According to scalar-relativistic PBE0, the F + W system (two neutral atoms in free space) (energies in the center-of-mass system, collision at zero impact parameter, lowest state found) (remark: not checked against measurements; lacks spin-orbit coupling, which matters here) has a r_min at 1 eV of 1.422 Å, a r_min at 3 eV of 1.375 Å, a r_min at 10 eV of 1.264 Å, a r_min at 30 eV of 1.106 Å and a r_min at 100 eV of 0.891 Å.

According to scalar-relativistic ωB97M-V, the Na + Lu system (two neutral atoms in free space) (energies in the center-of-mass system, collision at zero impact parameter, lowest state found) (remark: not checked against measurements) has a r_min at 1 eV of 2.427 Å, a r_min at 3 eV of 2.014 Å, a r_min at 10 eV of 1.603 Å, a r_min at 30 eV of 1.291 Å, a r_min at 100 eV of 0.977 Å and a r_min at 300 eV of 0.732 Å.

At the scalar-relativistic ωB97M-V level, the Ag + Re system (two neutral atoms in free space) (energies in the center-of-mass system, collision at zero impact parameter, lowest state found) (remark: not checked against measurements) shows a r_min at 300 eV of 0.967 Å, a r_min at 1000 eV of 0.733 Å and a r_min at 3000 eV of 0.540 Å.

According to scalar-relativistic CCSD(T), the N + Zn system (two neutral atoms in free space) (energies in the center-of-mass system, collision at zero impact parameter, lowest state found) (remark: not checked against measurements) has a r_min at 10 eV of 1.221 Å, a r_min at 30 eV of 1.001 Å, a r_min at 100 eV of 0.750 Å, a r_min at 300 eV of 0.552 Å, a r_min at 1000 eV of 0.3757 Å and a r_min at 3000 eV of 0.232 Å.

At the scalar-relativistic MP2 level, the I + Ta system (two neutral atoms in free space) (energies in the center-of-mass system, collision at zero impact parameter, lowest state found) (remark: not checked against measurements) shows a r_min at 300 eV of 1.000 Å and a r_min at 1000 eV of 0.746 Å.

According to scalar-relativistic CCSD(T), the N + P system (two neutral atoms in free space) (energies in the center-of-mass system, collision at zero impact parameter, lowest state found) (remark: not checked against measurements) has a r_min at 1 eV of 1.161 Å, a r_min at 3 eV of 1.130 Å, a r_min at 10 eV of 1.053 Å, a r_min at 30 eV of 0.927 Å, a r_min at 100 eV of 0.723 Å and a r_min at 300 eV of 0.4936 Å.

According to scalar-relativistic Hartree-Fock, the Mg + Y system (two neutral atoms in free space) (energies in the center-of-mass system, collision at zero impact parameter, lowest state found) (remark: not checked against measurements) has a r_min at 1000 eV of 0.4967 Å and a r_min at 3000 eV of 0.3233 Å.

According to scalar-relativistic LDA, an isolated pair of neutral P and In atoms (lowest electronic state found, head-on collision, by centre-of-mass energy) (remark: not checked against measurements) has a r_min at 1 eV of 1.786 Å, a r_min at 3 eV of 1.695 Å, a r_min at 10 eV of 1.519 Å, a r_min at 30 eV of 1.291 Å, a r_min at 100 eV of 1.018 Å and a r_min at 300 eV of 0.792 Å.

According to scalar-relativistic LDA, the Cl + Rb system (two neutral atoms in free space) (energies in the center-of-mass system, collision at zero impact parameter, lowest state found) (remark: not checked against measurements) has a r_min at 1000 eV of 0.532 Å and a r_min at 3000 eV of 0.3576 Å.

At the scalar-relativistic MP2 level, an isolated pair of neutral As and Sr atoms (lowest electronic state found, head-on collision, by centre-of-mass energy) (remark: not checked against measurements) shows a r_min at 1000 eV of 0.617 Å and a r_min at 3000 eV of 0.4339 Å.

At the scalar-relativistic PBE0 level, the Cu + Sr system (two neutral atoms in free space) (energies in the center-of-mass system, collision at zero impact parameter, lowest state found) (remark: not checked against measurements) shows a r_min at 1 eV of 2.006 Å, a r_min at 3 eV of 1.825 Å, a r_min at 10 eV of 1.555 Å, a r_min at 30 eV of 1.299 Å, a r_min at 100 eV of 1.028 Å and a r_min at 300 eV of 0.807 Å.

At the scalar-relativistic PBE0 level, an isolated pair of neutral B and Lu atoms (lowest electronic state found, head-on collision, by centre-of-mass energy) (remark: not checked against measurements) shows a r_min at 1 eV of 1.653 Å, a r_min at 3 eV of 1.516 Å, a r_min at 10 eV of 1.278 Å, a r_min at 30 eV of 1.051 Å, a r_min at 100 eV of 0.816 Å and a r_min at 300 eV of 0.606 Å.

At the scalar-relativistic ωB97M-V level, an isolated pair of neutral Rb and Xe atoms (lowest electronic state found, head-on collision, by centre-of-mass energy) (remark: not checked against measurements) shows a r_min at 1000 eV of 0.702 Å and a r_min at 3000 eV of 0.4921 Å.

At the scalar-relativistic Hartree-Fock level, the I + Hf system (two neutral atoms in free space) (energies in the center-of-mass system, collision at zero impact parameter, lowest state found) (remark: not checked against measurements) shows a r_min at 1000 eV of 0.745 Å and a r_min at 3000 eV of 0.549 Å.

At the scalar-relativistic MP2 level, the C + Kr system (two neutral atoms in free space) (energies in the center-of-mass system, collision at zero impact parameter, lowest state found) (remark: not checked against measurements) shows a r_min at 1000 eV of 0.3862 Å and a r_min at 3000 eV of 0.2378 Å.

According to scalar-relativistic Hartree-Fock, the Ru + In system (two neutral atoms in free space) (energies in the center-of-mass system, collision at zero impact parameter, lowest state found) (remark: not checked against measurements) has a r_min at 1000 eV of 0.704 Å and a r_min at 3000 eV of 0.506 Å.

According to scalar-relativistic MP2, an isolated pair of neutral Ir and Tl atoms (lowest electronic state found, head-on collision, by centre-of-mass energy) (remark: not checked against measurements; lacks spin-orbit coupling, which matters here) has a r_min at 30 eV of 1.554 Å and a r_min at 100 eV of 1.291 Å.

According to scalar-relativistic ωB97M-V, the Sc + W system (two neutral atoms in free space) (energies in the center-of-mass system, collision at zero impact parameter, lowest state found) (remark: not checked against measurements) has a r_min at 300 eV of 0.840 Å, a r_min at 1000 eV of 0.617 Å and a r_min at 3000 eV of 0.4401 Å.

At the scalar-relativistic Hartree-Fock level, the S + Kr system (two neutral atoms in free space) (energies in the center-of-mass system, collision at zero impact parameter, lowest state found) (remark: not checked against measurements) shows a r_min at 1000 eV of 0.525 Å and a r_min at 3000 eV of 0.3474 Å.

According to scalar-relativistic Hartree-Fock, the Sn + I system (two neutral atoms in free space) (energies in the center-of-mass system, collision at zero impact parameter, lowest state found) (remark: not checked against measurements) has a r_min at 1 eV of 2.185 Å, a r_min at 3 eV of 2.073 Å, a r_min at 10 eV of 1.859 Å, a r_min at 30 eV of 1.593 Å, a r_min at 100 eV of 1.275 Å and a r_min at 300 eV of 1.012 Å.

According to scalar-relativistic PBE0, the Nb + Tc system (two neutral atoms in free space) (energies in the center-of-mass system, collision at zero impact parameter, lowest state found) (remark: not checked against measurements) has a r_min at 1 eV of 1.583 Å, a r_min at 3 eV of 1.543 Å, a r_min at 10 eV of 1.450 Å, a r_min at 30 eV of 1.308 Å, a r_min at 100 eV of 1.104 Å and a r_min at 300 eV of 0.900 Å.

At the scalar-relativistic CCSD(T) level, the Ge + Bi system (two neutral atoms in free space) (energies in the center-of-mass system, collision at zero impact parameter, lowest state found) (remark: not checked against measurements) shows a r_min at 300 eV of 0.941 Å.

At the scalar-relativistic LDA level, an isolated pair of neutral He and Li atoms (lowest electronic state found, head-on collision, by centre-of-mass energy) (remark: not checked against measurements) shows a r_min at 1000 eV of 0.0642 Å.

At the scalar-relativistic ωB97M-V level, the Ne + Co system (two neutral atoms in free space) (energies in the center-of-mass system, collision at zero impact parameter, lowest state found) (remark: not checked against measurements) shows a r_min at 1000 eV of 0.406 Å and a r_min at 3000 eV of 0.2614 Å.

At the scalar-relativistic MP2 level, the F + Rh system (two neutral atoms in free space) (energies in the center-of-mass system, collision at zero impact parameter, lowest state found) (remark: not checked against measurements) shows a r_min at 1000 eV of 0.4647 Å and a r_min at 3000 eV of 0.3035 Å.

According to scalar-relativistic PBE0, the Ca + Pt system (two neutral atoms in free space) (energies in the center-of-mass system, collision at zero impact parameter, lowest state found) (remark: not checked against measurements) has a r_min at 300 eV of 0.852 Å, a r_min at 1000 eV of 0.627 Å and a r_min at 3000 eV of 0.4445 Å.

According to scalar-relativistic Hartree-Fock, the Ti + Mn system (two neutral atoms in free space) (energies in the center-of-mass system, collision at zero impact parameter, lowest state found) (remark: not checked against measurements) has a r_min at 10 eV of 1.527 Å, a r_min at 30 eV of 1.173 Å, a r_min at 100 eV of 0.894 Å, a r_min at 300 eV of 0.693 Å, a r_min at 1000 eV of 0.505 Å and a r_min at 3000 eV of 0.3378 Å.

According to scalar-relativistic Hartree-Fock, an isolated pair of neutral Ni and Bi atoms (lowest electronic state found, head-on collision, by centre-of-mass energy) (remark: not checked against measurements) has a r_min at 1000 eV of 0.672 Å and a r_min at 3000 eV of 0.4934 Å.

According to scalar-relativistic MP2, the Ca + Mo system (two neutral atoms in free space) (energies in the center-of-mass system, collision at zero impact parameter, lowest state found) (remark: not checked against measurements; less sure, as one determinant describes the pair poorly) has a r_min at 1 eV of 2.368 Å and a r_min at 3 eV of 1.912 Å.

According to scalar-relativistic r²SCAN, the Na + La system (two neutral atoms in free space) (energies in the center-of-mass system, collision at zero impact parameter, lowest state found) (remark: not checked against measurements; r2SCAN's free La atom has a configuration that isn't the lowest in CCSD(T)) has a r_min at 1 eV of 2.320 Å, a r_min at 3 eV of 2.040 Å, a r_min at 10 eV of 1.701 Å, a r_min at 30 eV of 1.371 Å and a r_min at 100 eV of 1.009 Å.

According to scalar-relativistic CCSD(T), an isolated pair of neutral C and Sr atoms (lowest electronic state found, head-on collision, by centre-of-mass energy) (remark: not checked against measurements) has a r_min at 1000 eV of 0.3931 Å and a r_min at 3000 eV of 0.2454 Å.

At the scalar-relativistic MP2 level, the Ni + Ba system (two neutral atoms in free space) (energies in the center-of-mass system, collision at zero impact parameter, lowest state found) (remark: not checked against measurements; far from CCSD(T), as second order isn't enough) shows a r_min at 1 eV of 1.684 Å, a r_min at 3 eV of 1.627 Å and a r_min at 10 eV of 1.498 Å.